First-principles data

| compound | case | functional | remark | core-level Al 2p3/2 binding-energy shift (relative to the substrate's own line) [eV] |
|---|---|---|---|---|
| amorphous Al2O3 with 7.2 F per nm² | surface Al atom (bonded to F and 3 O; 1.6 Å below the adsorbate-free surface's top heavy atom) beside intact adsorbed AlMe3, coverage 0.90 per nm² | PBEsol ΔSCF on r2SCAN+rVV10 geometries | its lab check passed, but had no case like this; one small patch, and a learned potential made the glass; the surface is metastable, as it has a lower form; partly dissociated, with a bond stretched by over 18%; at best metastable, as a reacted form is lower; a bond of the surface opens | -0.06 |